1. Cd(NH₃)I₂ (Cm): HSE06 computed band gap 3.1 eV